## melt-quenched amorphous Te-P (11 at.% P, balance Te)
r2SCAN with HSE06's shift results
remark: a learned potential made the glass
refractive index at 1550 nm: 4.988

## melt-quenched amorphous Ge-Se-As (40 at.% Se and 17 at.% As, balance Ge)
r2SCAN with HSE06's shift results
remark: a learned potential made the glass
refractive index at 1550 nm: 3.689

## melt-quenched amorphous Te-Ge-Se (20 at.% Ge and 5 at.% Se, balance Te)
r2SCAN with HSE06's shift results
remark: a learned potential made the glass
refractive index at 1550 nm: 4.409

## amorphous Ge45S55
r2SCAN with HSE06's shift results
remark: a learned potential made the glass
refractive index at 1550 nm: 2.771